Task: estimate the r²SCAN result for cubic ordered Mg₀.₅Zn₀.₅Al₂O₄ (space group No. 216).
Answer: density 4.10 g/cm³, energy above competing phases -1 meV/atom and cohesive energy 5.95 eV/atom

Q: What does r²SCAN give for trigonal Zr₁₄Nb₃C₁₆O₂ (space group No. 164)?
A: The density is 6.70 g/cm³, the energy above competing phases is 37 meV/atom, the cohesive energy is 7.62 eV/atom and the states at Fermi level is 0.20 per eV per atom.